Simulation summary

| compound | system | functional | remark | thermochemical threshold Eth(0 K) [eV] |
|---|---|---|---|---|
| fragmentation of an isolated Mo(C2H4)(CO)4 molecule into Mo(C2H4)(CO)3⁻ and CO upon electron attachment | - | PBE0-D3(BJ)//ωB97X-D3(BJ) | not checked against measurements | 0.09 |
| gas-phase dissociative electron attachment e⁻ + ZnMe(CH2SiMe3) → Zn(CH2SiMe3) + CH3⁻ | - | PBE0-D3(BJ)//ωB97X-D3(BJ) | not checked against measurements | 3.11 |
| reaction RuF(CO)2(g) + e⁻ → RuF(CO)(g) + CO⁺(g) + 2e⁻ | - | CCSD(T)//ωB97X-D3(BJ) | not checked against measurements | 16.22 |
| the gas-phase dissociative electron attachment e⁻ + InMe3(NH3) → InMe3⁻ + NH3 | - | PBE0-D3(BJ)//ωB97X-D3(BJ) | not checked against measurements | 0.37 |
| the gas-phase dissociative electron attachment e⁻ + GaBr3(OMe2) → GaBr2(OMe2) + Br⁻ | - | B2GP-PLYP-D3(BJ)//ωB97X-D3(BJ) | not checked against measurements | 0.57 |
| the gas-phase dissociative ionization e⁻ + C2H2 → CH⁺ + CH + 2 e⁻ | parent molecule: acetylene | r2SCAN-D4//ωB97X-D3(BJ) | - | 20.95 |
| the gas-phase dissociative ionization e⁻ + TiMeF3 → TiMeF2⁺ + F + 2 e⁻ | - | CCSD(T)//ωB97X-D3(BJ) | not checked against measurements | 14.47 |
| gas-phase dissociative ionization e⁻ + GeMe2(SiH3) → GeMe2 + SiH3⁺ + 2 e⁻ | - | r2SCAN-D4//ωB97X-D3(BJ) | not checked against measurements; a structure keeps a stray imaginary mode | 10.33 |
| formation of the ScI(OH)⁺/I⁻ ion pair in electron collisions with free ScI2(OH) molecules | - | r2SCAN-D4//ωB97X-D3(BJ) | not checked against measurements | 7.20 |
| the gas-phase dissociative electron attachment e⁻ + Ga(vinyl)3 → Ga(vinyl)2⁻ + C2H3 | - | CCSD(T)//ωB97X-D3(BJ) | not checked against measurements | 2.37 |
| H⁺ fragment ion production via e⁻ + CH2(SiCl3)2 → SiCl3CHSiCl3 + H⁺ + 2e⁻ in the gas phase | parent molecule: bis(trichlorosilyl)methane | PBE0-D3(BJ)//ωB97X-D3(BJ) | not checked against measurements | 17.77 |
| the gas-phase dissociative ionization e⁻ + W(OH)4 → W(OH)3 + OH⁺ + 2 e⁻ | - | CCSD(T)//ωB97X-D3(BJ) | not checked against measurements; a ground state's spin is unsure | 17.34 |
| gas-phase ion-pair formation e⁻ + SnMe2(vinyl) → SnMe(vinyl)⁺ + CH3⁻ + e⁻ | - | CCSD(T)//ωB97X-D3(BJ) | not checked against measurements | 9.32 |
| formation of the SeF5⁺/F⁻ ion pair in electron collisions with free SeF6 molecules | - | r2SCAN-D4//ωB97X-D3(BJ) | not checked against measurements | 11.20 |
| ionizing electron–FeCl(CO) collision in the gas phase that yields the FeCl cation, a neutral CO fragment and 2 free electrons | - | B2GP-PLYP-D3(BJ)//ωB97X-D3(BJ) | not checked against measurements; spin-contaminated | 9.30 |
| the gas-phase dissociative electron attachment e⁻ + SbOF → SbO + F⁻ | - | r2SCAN-D4//ωB97X-D3(BJ) | not checked against measurements | 1.41 |